Computed values

Crystal	Symmetry	Case	experimental value	Method	Remark	Result
In2PAs	R3m	(11-20) surface, 6.4 Å film	-	DFT (r2SCAN)	doubtful: it includes the strain energy of another functional's geometry	surface energy 0.67 J/m2
HfNi2Si2	I4/mmm	Ga substituting for Si, under -1.6% of biaxial strain in the (001) plane, 10% Ga	-	DFT (PBE)	-	density of states within about 0.4 eV of the Fermi level 0.576 states/eV per atom
monoclinic GeSi$_{5}$N$_{8}$	No. 6	neutral N self-interstitial, 28-atom supercell, referenced to the pure elements	-	DFT (PBE)	-	formation energy 5.14 eV
MnP-type NiSi	Pnma	(001) surface, 14.0 Å film	-	DFT (r2SCAN)	-	density of states within about 0.2 eV of the Fermi level 0.378 states/eV per atom
NaZnSb	P4/nmm	(100) surface, 6.6 Å film	-	PET-MAD-S 1.6 (machine-learned potential)	-	surface energy 0.44 J/m2
GeSi2N4	P21/m	-	-	HSE03	-	calculated band gap 5.10 eV
monoclinic Cu$_{2}$GaAlO$_{4}$	No. 12	neutral vacant O site (next to 3 Al and 1 Cu), +2.4% biaxial (10$\bar{1}$0) strain, 32-atom supercell, elemental reference states	-	MACE-MPA-0 (machine-learned potential)	-	formation energy 5.97 eV
alpha-TiCl$_{3}$	-	-	-	DFT (LDA)	-	largest spin moment on one atom 0.721 μB
TaNbC2	C2/m	-	-	PET-OMat-S (machine-learned potential)	-	bulk modulus 300 GPa
baddeleyite (ZrO$_{2}$)	-	(0 1 0)-oriented surface, film 10.4 angstroms in thickness	-	DFT (PBE)	-	ionization energy 3.48 eV
tetragonal In$_{2}$Te$_{5}$	No. 87	-	-	PET-MAD-S 1.6 (machine-learned potential)	-	elastic constant C44 9.73 GPa; highest zone-centre vibration of the computed cell 187.4 cm⁻¹; Poisson's ratio (Hill average) 0.198; longitudinal speed of sound in a polycrystal 2.399 km/s; transverse speed of sound in a polycrystal 1.472 km/s; elastic Debye temperature 146.3 K
B1 HfC	-	-	-	RPBE	-	density of states within about 0.4 eV of the Fermi level 0.137 states/eV per atom
Al2GaInSb4	Cm, no. 8	(010) surface plane, d_slab = 8.8 Å	-	DFT (LDA)	-	electron affinity 4.13 eV
orthorhombic MgSiN$_{2}$	No. 33	(0 1 0)-oriented surface, film 9.7 angstroms in thickness	bulk MgSiN2 (Pna21): band gap 5.6 eV (X-ray emission and absorption)	DFT (PBEsol)	-	calculated band gap 2.94 eV
orthorhombic Pt$_{2}$InAs	No. 31	(1 0 0)-oriented surface, film 7.4 angstroms in thickness	-	DFT (LDA)	-	density of states within about 0.2 eV of the Fermi level 0.376 states/eV per atom
C15 CaIr2	Fd-3m	neutral B interstitial, 24-atom cell, Ca-rich	-	PET-OMAD-S (machine-learned potential)	-	formation energy 1.26 eV
ZnSe	-	-	band gap 2.67 eV (cubic, 300 K)	DFT (PBE)	-	calculated smallest direct gap 1.204 eV
hexagonal ThRhAl	No. 189	-	-	SevenNet-0 (machine-learned potential)	-	elastic constant C44 18.77 GPa; Poisson's ratio (Hill average) 0.433; longitudinal speed of sound in a polycrystal 3.852 km/s; transverse speed of sound in a polycrystal 1.324 km/s; elastic Debye temperature 163.1 K
orthorhombic PbSn$_{3}$O$_{8}$	No. 65	-	-	DFT (PBE)	-	lattice constant a 6.899 Å; lattice constant b 6.924 Å; lattice constant c 6.580 Å
rhombohedral YBiAlGaO$_{6}$	No. 146	-	-	DFT (PBE)	doubtful: it includes the strain energy of another functional's geometry	formation energy -2.32 eV/atom
Hf2SSe3	C2/m	sheet, 1 layer	-	PET-OMat-S+D3(BJ) (machine-learned potential)	-	cleavage energy 0.40 J/m2
TiTe2	R3m	sheet, 2 layers	-	rev-vdW-DF2	doubtful	ionization energy 5.54 eV
monoclinic LaLu$_{5}$Sc$_{2}$O$_{12}$	No. 8	-	-	DFT (r2SCAN)	-	mean electron effective mass 3.30 m_e
SnGe4	Cm	As substituting for Sn (site 2 of 2), 1 in 6	-	DFT (LDA)	-	density of states within about 0.4 eV of the Fermi level 0.129 states/eV per atom
rhombohedral W$_{3}$Mn	No. 166	-	-	MACE-MPA-0 (machine-learned potential)	-	volume 15.2 Å³/atom
dhcp Co	P63/mmc	(0001) surface, 9.9 Å film	bulk Co (phase not stated): band gap 0 eV (a metal, no gap)	DFT (PBE)	-	calculated band gap 0.00 eV
trigonal InAsCrO$_{6}$	No. 149	-	-	PW91	doubtful: it includes the strain energy of another functional's geometry	formation energy -1.28 eV/atom
ZnSnSb2	I-42d	-	-	optB88-vdW	doubtful: it includes the strain energy of another functional's geometry	formation energy 0.01 eV/atom
monoclinic Mg$_{2}$CdO$_{3}$	No. 12	substitutional P on the O site (next to 2 Cd and 4 Mg), 8.33% P doping	-	hybrid DFT (HSE06)	doubtful: a missing or small moment may come from starting with too little spin, or none	calculated widest gap near the Fermi level 0.722 eV; calculated gap between filled and empty levels 0.000 eV; net spin moment of the cell 0.000 μB; largest spin moment on one atom 0.000 μB
rhombohedral Ge$_{3}$Si$_{3}$N$_{8}$	No. 146	substitutional C on the N site (next to 3 Ge), site fraction 1/16	-	DFT (PBE)	-	lattice constant a 9.551 Å; lattice constant c 5.785 Å; mean distance from the doped site to its 3 nearest neighbours 1.884 Å; change in volume per atom 1.089 %
Pb3C2Ge	P3m1	-	-	PET-OMat-S (machine-learned potential)	-	volume 23.5 Å³/atom
trigonal Al$_{2}$NP	No. 156	(11$\bar{2}$0)-oriented surface, film 5.2 angstroms in thickness	-	rSCAN	doubtful: it includes the strain energy of another functional's geometry	surface energy 0.79 J/m2